Calculated properties

Ga₂In₄O₉ (C2/m)
functional: HSE06
formation energy: -1.71 eV atom⁻¹

NaMgZnAlTe4 (I-4)
functional: r2SCAN
formation energy: -0.78 eV atom⁻¹

(001)-oriented Li₂H₄TeO₆ surface (P1)
functional: r²SCAN+rVV10
surface energy per unit area: 0.53 J m-2

Hf₄Ge₂Si₄SbTe (Amm2)
functional: r2SCAN
modulus of rigidity (G): 74 GPa
elastic modulus: 181 GPa

BiLuO₄ (P2/c)
functional: r2SCAN
density: 9.82 g/cm^3
energy above the lowest-energy combination of other phases: -19 meV/atom
energy of cohesion: 5.18 eV atom⁻¹

(011̄1)-oriented Ga₃Ni₂ surface (P3̄m1)
functional: r2SCAN
remark: on (01−11), O next to Ga, H to Ni
H₂O dissociation barrier starting from the gas-phase molecule at the r2SCAN level: 0.26 eV
activation barrier Ea for H₂O(ads) dissociation calculated with the r2SCAN functional: 0.73 eV
r2SCAN saddle-point energy for H₂O dissociation: 0.26 eV
adsorption energy ΔE_ads of H₂O dissociated into neighboring fragments, calculated with r2SCAN: -0.42 eV

BaLaH3O (P21/m)
functional: r²SCAN+rVV10
total magnetic moment per atom: 0.00 μB/atom

CdCu₂Si₃Se₈ (C2)
functional: HSE06
theoretical band gap: 1.84 eV